CuAl3O6 in Pc
functional: r2SCAN
formation energy per atom: -2.6 eV atom⁻¹

Ba6Bi2O11 in P1
functional: r2SCAN
formation energy per atom: -2.3 eV atom⁻¹

MnCo2As in Fm-3m
functional: r2SCAN
formation energy per atom: -0.2 eV atom⁻¹

Ge<sub>3</sub>InN<sub>3</sub> in P6<sub>3</sub>/m, hexagonal
functional: r2SCAN
formation energy per atom: 0.1 eV atom⁻¹

Al<sub>5</sub>CaP<sub>3</sub> in Pm, monoclinic
functional: r2SCAN
formation energy per atom: -0.6 eV atom⁻¹

BaMoO3 in P63/mmc
functional: r2SCAN
formation energy per atom: -2.6 eV atom⁻¹
measured: BaMoO3 (Pm-3m): formation enthalpy -1234 kJ/mol

Bi<sub>2</sub>CaSe<sub>3</sub>Te in Pm, monoclinic
functional: r2SCAN
formation energy per atom: -0.9 eV atom⁻¹

InOTi in P321, trigonal
functional: r2SCAN
formation energy per atom: -1.7 eV atom⁻¹